Compound & Space group & Method & Electronic permittivity by r2SCAN & experimental value \\
\hline
cadmium pyroborate & P-1, triclinic & r²SCAN & 3.23 & - \\
PbZn26O27 & F-43m, cubic & r²SCAN & 4.66 & - \\
YScO2(O2) & Cm, monoclinic & r²SCAN & 4.19 & - \\
tetragonal barium titanium oxide & - & r²SCAN & 5.45 & electronic permittivity = 5.8 (square of refractive index) \\
Ba2Sr(AsO4)2 & R-3m, rhombohedral & r²SCAN & 3.25 & - \\
BaWN3 & P2_1/c, monoclinic & r²SCAN & 7.12 & - \\
Na2AgAlP2 & Ibam, orthorhombic & r²SCAN & 7.56 & - \\
SrZn4O5 & P3m1 & r²SCAN & 4.29 & - \\
InAsS3 & Cmc2_1, orthorhombic & r²SCAN & 9.16 & - \\
PdGeS & Pca2_1, orthorhombic & r²SCAN & 21.51 & - \\
CaAl2Si2-type BaMg2As2 & P-3m1 & r²SCAN & 7.83 & - \\
PbZrO3 & Amm2 & r²SCAN & 5.46 & PbZrO3 (Pbam): electronic permittivity = 4.8 \\